Computed values

## initially bare Pt(111), after adsorbing 3.7 H per nm², 0.80 nm² cell
r²SCAN+rVV10 results
remark: r2SCAN+rVV10's magnetism here may be an artefact
mean Bader charge (added H bonded to 1 Pt): 0.04 e
mean H-Pt bond length (added H bonded to 1 Pt): 1.542 Å

## Br/Ru(0001) with 4.0 Br atoms nm⁻² adsorbed on the originally clean surface, 0.76 nm² cell
r²SCAN+rVV10 results
mean Bader charge (added Br bonded to 3 Ru, in an fcc hollow): -0.38 e
mean Br-Ru bond length (added Br bonded to 3 Ru, in an fcc hollow): 2.604 Å

## originally adsorbate-free Ge(100) with buckled dimer rows in p(2×2) order, with 3.1 HBr nm⁻² added by adsorption, 1.28 nm² cell
r²SCAN+rVV10 results
mean Bader charge (added Br bonded to 1 Ge): -0.46 e
mean Br-Ge bond length (added Br bonded to 1 Ge): 2.331 Å

## H/W(110) with 1.2 H atoms nm⁻² adsorbed on the originally clean surface, 0.85 nm² cell
r²SCAN+rVV10 results
mean Bader charge (added H bonded to 3 W): -0.50 e
mean H-W bond length (added H bonded to 3 W): 1.997 Å

## β-Si3N4(0001) with 6.0 F and 6.0 NH per nm², after adsorbing 1.3 HF per nm², 1.50 nm² cell
r²SCAN+rVV10 results
remark: a rebuilt layer, which a real surface needn't reach
mean Bader charge (added H bonded to 1 N): 0.42 e
mean H-N bond length (added H bonded to 1 N): 1.009 Å

## initially bare amorphous HfO2, after adsorbing 2.5 HBr per nm², 1.20 nm² cell
r²SCAN+rVV10 results
remark: a rebuilt layer, which a real surface needn't reach; one patch of a glass that a learned potential made
mean Bader charge (added H bonded to 1 O): 0.61 e
mean H-O bond length (added H bonded to 1 O): 0.969 Å

## siloxane-bridged (0001) surface of α-quartz SiO2, initially bare, after substitution of 2 F for each of 4.9 O atoms per nm², 1.44 nm² cell
r²SCAN+rVV10 results
remark: a rebuilt layer, which a real surface needn't reach
mean Bader charge (added F bonded to 1 Si): -0.86 e
mean F-Si bond length (added F bonded to 1 Si): 1.567 Å

## HF-treated bixbyite Y2O3(111) (bare before treatment, 6.2 HF/nm² adsorbed), 1.94 nm² cell
r²SCAN+rVV10 results
remark: a rebuilt layer, which a real surface needn't reach
mean Bader charge (added F bonded to 3 Y): -0.85 e
mean F-Y bond length (added F bonded to 3 Y): 2.405 Å